First-principles data

HISS gives near-interface V_O, amorphous HfO₂ on 1L WS₂ (at a depth of 1.1 Å in amorphous HfO₂ from interface 1, 2-fold coordinated by Hf) (remark: one site in one model; shallow levels aren't counted; the defect moves or rebonds away from this site; a lower structure may be missing) an equilibrium defect charge for any Fermi-level position within the band gap of monolayer WS₂ of 2 e.

rev-vdW-DF2 gives Pt(111) slab with a BH adsorbate layer (1.29 nm² of surface per periodic cell) a work function Φ at 0.8 nm⁻² of 5.91 eV, a mean net charge per adsorbate from Bader analysis, coverage 0.8 per nm² of 0.50 e, a work function Φ at 2.3 nm⁻² of 5.83 eV, a mean net charge per adsorbate from Bader analysis, coverage 2.3 per nm² of 0.51 e, a work function Φ at 4.7 nm⁻² of 5.71 eV and a mean net charge per adsorbate from Bader analysis, coverage 4.7 per nm² of 0.51 e.

HSE06 on r2SCAN geometries predicts that an O atom (bonded to 1 In and 2 Ga at 1.88 to 2.11 Å) in amorphous indium gallium zinc oxide with an atomic ratio of In:Ga:Zn = 3:2:1 (quenched sample no. 2, free of defects) (remark: such values missed their lab check; a learned potential made the glass) has a ¹⁷O quadrupole coupling C_Q (eQV_zz/h) of 4.67 MHz.

a collision-limit estimate on ωB97M(2)//PBE0-D3(BJ) predicts that the gas-phase reaction ScCp2(OEt) → ScCp2 + OEt (remark: not checked against measurements) has a log10 of the upper limit to the high-pressure-limit rate constant (s⁻¹) at 200 °C of -29.7, a log10 of the upper limit to the high-pressure-limit rate constant (s⁻¹) at 300 °C of -21.0 and a log10 of the upper limit to the high-pressure-limit rate constant (s⁻¹) at 400 °C of -14.9.

r2SCAN with semicore states predicts that a Zn atom (bonded to 4 O at 1.88 to 2.22 Å) in melt-quenched amorphous InGaZnO₄ (quench rate 3 K/ps) (quenched sample no. 2, free of defects) (remark: such values missed their lab check; a learned potential made the glass) has a ⁶⁷Zn quadrupolar coupling constant C_Q of 32.9 MHz.

DD-RSH-CAM gives a sulfur atom occupying an oxygen lattice site (S_O) in α-SnO a closest sulfur–tin distance, charge state 0 of 2.51 angstrom and an off-center distance of the S dopant, charge state 0 of 0.34 angstrom.

r2SCAN molecular dynamics gives one impact of a neutral 25 eV Ar atom on a-Si₃N₄ with F and NH after structural rearrangement (incident along the normal, aimed at a point 0.1 Å from the middle of the widest gap between the top atoms, on a line that passes 0.24 Å from H 1.7 Å below the top and 0.37 Å from N 2.5 Å below the top, slab at 0 K, at the moment of the greatest force on the projectile) (remark: one trajectory, not a mean; a learned potential made the glass) a force F exerted on the projectile of 19.6 eV/Å, a projectile–nearest N distance of 1.80 angstrom and a projectile depth d below the host's uppermost atom (d < 0 above it) of 1.13 angstrom.

LAK on r2SCAN geometries predicts that an O atom (bonded to 3 Zn; 3.12 Å from the defect) at interstitial H (charge -1; as a hydroxyl; nearest metals Zn at 2.5 Å, Ga at 2.6 Å, Zn at 2.6 Å, Zn at 2.6 Å and Zn at 2.6 Å) in amorphous Ga-Zn oxide (Ga:Zn = 1:1) (remark: such values missed their lab check; a learned potential made the glass; it may ionize in a larger cell; metals trap two of the electrons, and in HSE06 such forms are almost never as stable as charge +1; includes a lasting rearrangement of the glass) has a ¹⁷O quadrupole coupling C_Q (eQV_zz/h) of 4.75 MHz.

r²SCAN gives interstitial Zn in wurtzite GaN (P63mc) (in the lowest form on its migration path) (remark: a rival form or path lies close; not checked against measurements) a lowest principal elastic dipole moment at charge +2 and EF = Ev (positive sign: defect expands the lattice) of 11.6 eV, an elastic dipole tensor, middle principal component, q = +2, EF at VBM, positive if the defect expands the lattice of 18.4 eV and a P1 in the +2 charge state for EF = Ev (elastic dipole principal values ordered P1 ≥ P2 ≥ P3, positive for dilatation of the crystal) of 18.4 eV.

r2SCAN+rVV10 gives the reaction Zn* + 2 Hacac(g) → Zn vacancy holding 2 H + Zn(acac)2(g) at a top Zn atom (originally bonded to 3 O) on clean (101̄0) facet of wurtzite-structure ZnO (simulation cell with a 1.34 nm² cross-section parallel to the surface) (remark: this method missed its lab check on which materials etch) an overall reaction energy per atom removed of -0.90 eV.

PBEsol on HSE06 geometries gives Al on Si's site next to interstitial Cu in α-quartz SiO2 (P3221) (charge -1, spin 1/2, about C2 symmetry, nucleus: Al with 4 O at 1.69 to 1.75 Å, part of the defect, 2.7 Å from the atom with the most spin) (remark: this charge is never the stable one; the isotropic part lacks core polarization) an isotropic hyperfine parameter a for ²⁷Al of 5.16 MHz and a ²⁷Al dipolar hyperfine coupling b (A∥ = a_iso + 2b) of 0.25 MHz.

r2SCAN + transition-state theory with r2SCAN vibrations predicts that Al3 Ni2 (P3̄m1) (Al-rich by 0.2 at.%) (remark: this method missed its lab check on diffusion in compounds; leaves out a mechanism that could be faster; a lower path may exist) has an activation energy for net-transport (non-tracer) diffusion of whole formula units in the basal plane at 300 °C of 3.16 eV, a common logarithm of the basal-plane net-transport diffusivity (not the tracer value) of whole formula units in cm²/s at 100 °C of -45.1, a common logarithm of the basal-plane net-transport diffusivity (not the tracer value) of whole formula units in cm²/s at 300 °C of -30.5, a common logarithm of the basal-plane net-transport diffusivity (not the tracer value) of whole formula units in cm²/s at 400 °C of -26.3, a pre-exponential factor of the net-transport (non-tracer) diffusion coefficient of whole formula units in the basal plane of 0.002 cm²/s and a basal-plane activation volume for net diffusive transport of whole formula units (not tracer diffusion) of 0.59 atomic volumes.

PBEsol + Landauer transport gives the TiSi grain boundary (FeB structure type, asymmetric, 94°, planes (1̄ 2̄ 1)/(3̄ 2̄ 5)) (remark: the same calculation in r2SCAN missed its lab check on pure metals' clean boundaries) a RA of 5.78 fΩ m², a R̄ (incident from (1̄ 2̄ 1) grain) of 59.2 %, a R̄ (incident from (3̄ 2̄ 5) grain) of 59.3 % and a Landauer conductance per unit area of 0.1026 ×10¹⁵ S/m².

HSE06-D3(BJ)//r2SCAN+rVV10 gives the reaction [C5H7O2]* + Mo(PhEt)2 → [C5H7O2]Mo(PhEt)* + PhEt (Mo(PhEt)2 = bis(ethylbenzene)molybdenum) at a full inhibitor layer of acetylacetone (enol) (bound by Hacac + OH* → C5H7O2* + H2O; 3.6 per nm²), less one molecule per cell, on amorphous Al₂O₃ with 7.2×10¹⁴ OH/cm² (cell footprint 1.11 nm²) (remark: not checked against measurements; a lower path may exist; crowded by its periodic images; from a constrained structure, not a true saddle; one patch of a glass that a learned potential made; the slab has a lower form) a surface reaction barrier starting from the adsorbed state of 3.33 eV.

r²SCAN gives the silicon-oxygen pair (Si_Hf–Oᵢ) in ordered Hf₀.₅Zr₀.₅O₂ (Pc) (ordered alloy, lowest-energy configuration for each charge state) (remark: not checked against measurements) a relaxation volume for q = +2, EF at the VBM of 9.0 Å3, a relaxation volume of the defect with charge +2, electron chemical potential at the CBM of 13.1 Å3, a dE_f/dε_∥ ((001) biaxial strain, tension positive, charge state +2, EF = E_VBM) of -172 meV/% and a dE_f/dε (uniaxial stress ∥ [100], tensile ε > 0, q = +2, EF = E_VBM) of -104 meV/%.

PW6B95-D3(BJ)//ωB97X-D3(BJ) gives the product complex of the gas-phase abstraction MoOCl3 + SiH3 → MoOCl2 + SiH3Cl (triplet) (remark: not checked against measurements) a H − H(separated reactants) at 298 K of -155.0 kJ mol⁻¹.

r2SCAN+rVV10 predicts that MoCl₅ on (1×1)-H/Ru(0001), H at fcc sites (adsorbed as the whole molecule, 0.99 per square nanometre) has a substrate deformation energy E_def,sub of 0.07 eV, an E_def(adsorbate) of 0.11 eV, an interaction energy between the distorted adsorbate and distorted surface of -1.02 eV, a nonlocal dispersion contribution to the adsorption energy of -0.49 eV, a ΔZPE of adsorption of 0.00 eV and a highest normal-mode wavenumber of the adsorbate in the harmonic approximation of 428 1/cm.

r²SCAN gives a free-standing 0.67 nm thick (010) film of Ni1 Si1 (Pnma) (4-monolayer film, J ∥ [100], 300 K) (remark: not checked against measurements) a conductance per unit width in the ballistic limit (Fermi energy shifted by -0.2 eV) of 5.36 G₀/nm, a conductance per unit width in the ballistic limit (Fermi energy shifted by -0.1 eV) of 5.75 G₀/nm, a conductance per unit width in the ballistic limit (Fermi energy shifted by +0.1 eV) of 5.44 G₀/nm and a conductance per unit width in the ballistic limit (Fermi energy shifted by +0.2 eV) of 4.86 G₀/nm.

r²SCAN predicts that an N vacancy near the interface of Si₃N₄ on the polar faces of GaN (depth 4.0 Å in a-Si₃N₄ from interface 2 with the N face (0001̄) of GaN, site with 3 Si neighbours) (remark: one site in one model; one charge is only metastable; the same calculation in HSE06 missed its lab check) has a +1/0 trap level above the GaN valence band edge of 3.04 eV.

DD-r2SCAN + one-dimensional multiphonon theory with HSE06 coupling predicts that beryllium on a lattice site (Be_C) in C (Fd3̄m) (total magnetization (μB): 1 for q = -1, 0 for q = -2) (remark: from an extrapolated curve; other routes probably dominate; such values missed their lab check badly, and real capture can be far faster) has a hole capture cross-section σp at room temperature via direct multiphonon emission, defect charge q = -2 before capture of 2.1e-21 cm².

r2SCAN+rVV10 gives zinc blende AlN with Zn on 16.7% of the cation sites and Si on 16.7% of the cation sites (stress-free, one quasi-random Al32Zn8Si8N48 cell) (remark: the same calculation in HSE06 missed its lab check) a calculated energy gap (counting any defect levels) of 3.0 eV.

scalar-relativistic MP2 predicts that an isolated K⁰–Zn⁰ atom pair (energies in the center-of-mass system, collision at zero impact parameter, lowest state found) (remark: not checked against measurements) has a classical turning point at 1 eV of 2.490 angstrom, a classical turning point at 3 eV of 2.078 angstrom, a classical turning point at 10 eV of 1.606 angstrom, a classical turning point at 30 eV of 1.271 angstrom, a classical turning point at 100 eV of 0.963 angstrom and a classical turning point at 300 eV of 0.718 angstrom.

LC-ωPBE-D3(BJ)/SMD//B3LYP-D4 predicts that the aqueous In(OH)F(H₂O)-NHIn(OH)₂(H₂O) + HCl reaction (In–N cleavage, InN cluster model) (reactants plus 3 explicit H2O, preformed etchant complex conc. 1 M, incoming group attaches to the metal first) (remark: this method missed its lab check; the metal has fewer neighbors than in many solids, so may react far more easily than its film; the metal may hold too few waters; ωB97M-V's barriers on metals are below measured ones; forms with a further bridge, which can be much lower, were left out) has a largest free energy barrier at 25 °C measured from the reactants or any preceding minimum of 72.1 kJ mol⁻¹ and a log10 of the per-bond transition state theory rate in s⁻¹ at 25 °C with 1 M preformed etchant complex of 0.2.

r2SCAN+rVV10 predicts that Gd-substituted wurtzite Al₀.₆₇Sc₀.₃₃N (16.7% cation-site substitution) (zero external stress, random alloy modelled by one Al₂₄Sc₁₆Gd₈N₄₈ SQS) has a mean Z* of N normal to the c axis of -2.90 e and an average Born effective charge of N, ∥ c of -3.04 e.

RPBE//rev-vdW-DF2 gives the reaction Mo(CH3NCH2)(N(CH3)2)* → Mo(N(CH3)2)* + CH3NCH2* on Si-terminated tetragonal MoSi2(112) a reaction barrier measured from the adsorbed reactant of 1.07 eV.

rev-vdW-DF2 on r2SCAN+rVV10 geometries predicts that one Ti atom on a suspended graphene membrane with a four-atom pore made by removing one C and the three atoms bonded to it (remark: the same calculation in r2SCAN+rVV10 missed its lab check) has an Eb at the lowest-energy site, relative to the free atom (positive = bound) of 5.45 eV and an energy at the most stable site relative to an adatom on the pristine sheet of -3.69 eV.

HSE06 on r2SCAN+rVV10 geometries gives polar orthorhombic (Pca21) ZrO2 with Al on 6.25% of the cation sites and compensating vacancies on 1.56% of the O sites ((001) film at +2% biaxial strain, one quasi-random Zr30Al2O63 cell) (remark: not checked against measurements; the polar phase is strongly distorted) a calculated energy gap (counting any defect levels) of 5.0 eV.

HSE06-D3(BJ)//r2SCAN+rVV10 predicts that a neutral Ga atom on Si's site in clean Sb-terminated Si(001)-(2×1) (cell cross-section 2.36 nm² parallel to the surface) (remark: r2SCAN+rVV10 missed its lab check; includes a rearrangement of the surface; its electronic state is in doubt) has a segregation energy from layer 9 to layer 3 (beneath a dimer row), negative if favorable of 0.02 eV.

HSE gives O vacancy with added N near the amorphous Al₂O₃/amorphous In₃GaZn₂O₈ interface (depth in a-Al₂O₃ = 0.4 Å, relative to interface 2) (remark: one site in one model) a total spin magnetization in charge state +4 of 1 Bohr magnetons, a distance from the N atom to its nearest bonded neighbor, O, in the +4 charge state of 1.279 angstrom, a Q(N) from IAO analysis, charge state +4 of 0.13 e and a max. Hirshfeld spin per atom (N, q = +4) of 0.52 Bohr magnetons.

r2SCAN+rVV10 gives one CH4 molecule in hydrogenated amorphous silicon carbonitride (SiCN:H) with 39% H (modelled as Si36N22C28H54) (at one cell's bottleneck, in a ring of 13 Si, 10 C and 3 N atoms, centred 1.67 Å from the nearest atom of the undisturbed glass, closest contact H to H 1.75 Å, at the transition state) (remark: the glass is a bond-switching model) a 7th highest harmonic eigenfrequency of the guest with the glass immobilised of 1350 1/cm, a 8th highest harmonic eigenfrequency of the guest with the glass immobilised of 1340 1/cm, a 9th highest harmonic eigenfrequency of the guest with the glass immobilised of 1310 1/cm, a 10th highest harmonic eigenfrequency of the guest with the glass immobilised of 420 1/cm, a 11th highest harmonic eigenfrequency of the guest with the glass immobilised of 360 1/cm and a 12th highest harmonic eigenfrequency of the guest with the glass immobilised of 280 1/cm.

GGA-PBEsol gives the Σ61 (11 1 0)[001] symmetric tilt grain boundary in bcc W (remark: the same calculation in r2SCAN missed its lab check) a grain boundary formation energy of 1.729 J/m2.

RPBE gives the silver–vacancy pair (Ag_Ir–V_Ir) in face-centered cubic Ir (lowest-energy structure on the migration pathway) (remark: the same calculation in PBEsol missed its lab check) an algebraically smallest eigenvalue of Pij, the elastic dipole tensor (positive if the crystal expands) of -7.0 eV, a second-largest principal component of the elastic dipole tensor (positive if the defect expands the lattice) of -4.8 eV and a P1 (elastic dipole principal values ordered P1 ≥ P2 ≥ P3, positive for dilatation of the crystal) of -3.7 eV.